Simulation summary

At the r²SCAN level, AuSiP (R3m) shows a formation energy of -0.24 eV/atom.

According to r²SCAN, BaLaAlO4 (P2_12_12_1, #19) has a formation energy of -3.41 eV/atom.

According to r2SCAN+U, Sr2MnTeO6 (I4/m, #87) has a formation energy of -2.42 eV/atom.

At the r²SCAN level, LaCu3O4 (Pm-3n, #223) shows a formation energy of -1.58 eV/atom.

At the r²SCAN level, YNbO4 (P2/c, #13) shows a formation energy of -3.46 eV/atom.

At the r²SCAN level, CaMn2PN (Cmcm, #63) shows a formation energy of -0.96 eV/atom.

At the r²SCAN level, KSc(SO4)2 (P-3m1, #164) shows a formation energy of -2.20 eV/atom.

At the r²SCAN level, Mg2CdO3 (Cc, #9) shows a formation energy of -2.27 eV/atom.

At the r²SCAN level, BiNbO4 (C2/c, #15) shows a formation energy of -2.29 eV/atom.

At the r²SCAN level, Sr3Ge2O7 (I4/mmm, #139) shows a formation energy of -2.58 eV/atom.

At the r²SCAN level, BiCu(PO4)2 (P2_1/m, #11) shows a formation energy of -1.77 eV/atom.

At the r2SCAN+rVV10 level, Ag2HgGeTe4 (I-4, #82) shows a formation energy of -0.09 eV/atom.

As measured, BaBr2 (Pnma) has a formation enthalpy of -755 kJ/mol, or -2.61 eV/atom (298 K). At the r2SCAN+rVV10 level, hexagonal BaBr2 (P-62m, #189) shows a formation energy of -2.56 eV/atom.

At the r²SCAN level, Na2GeO3 (Cmc2_1, #36) shows a formation energy of -1.95 eV/atom.

According to r²SCAN, Y9In3N2 (P-3m1, #164) has a formation energy of -0.91 eV/atom.

At the r²SCAN level, Er2Ru2O7 (Fd-3m) shows a formation energy of -2.50 eV/atom.